DFT results

The etch step (*O)3SiF + H(g) → (*O)2SiF• + *OH (H• breaking the Si-O back bond, from the O side) on OH-covered amorphous SiO₂ (4.1 nm⁻²) (Si site with initial d(Si–F) = 1.58 Å and d(Si–O) = 1.60, 1.61, 1.63 Å, 1.45 nm² supercell) was studied in r2SCAN+rVV10 (remark: one patch of a glass that a learned potential made; one site of one small amorphous model; the reference surface relaxed to a lower form; the surface is metastable, as it has a lower form), where its length of the newly formed O-H bond in the product equals 0.97 Å.